{"formula": "NiAl(110) (clean surface)", "case": "reaction Hf(MeCp)2Me(OMe) → Hf(MeCp)2Me* + OMe* (Hf(MeCp)2Me(OMe) = methoxo(methyl)bis(methylcyclopentadienyl)hafnium), cell footprint 0.92 nm²", "xc": "r2SCAN+rVV10", "remark": "crowded by its periodic images", "Hf–O separation at the saddle point for the bond that breaks [Å]": 3.97, "lower bound on the imaginary frequency of the transition state [cm⁻¹]": 64}